Computed values

SnZn3Co4 [#139] was studied in DFT-PBEsol, where its mean density of states in a window of roughly ±0.2 eV centred on EF equals 0.677 states/eV per atom.
Within r2SCAN+D3(BJ), CaAu2GeS2Se2 [C2] (-1.2% biaxial strain in the (100) plane) is found to have an atomic volume of 24.3 Å³/atom.